Calculated properties

At the r2SCAN on HSE06 geometries level, a Li substitutional on Ga neighboring a P substitutional on N in hexagonal gallium(III) nitride (charge +1, spin 1/2, about C1 symmetry, nucleus: Ga with 4 N at 1.92 to 2.00 Å, 3.03 Å from the atom with the most spin) (remark: this charge is never the stable one; the isotropic part lacks core polarization; in a test radical the isotropic part was over 25% off the all-electron value) shows an isotropic hyperfine parameter a(⁶⁹Ga) of 11.1 MHz and a ⁶⁹Ga anisotropic hyperfine parameter b (A∥ = a + 2b) of 1.15 MHz.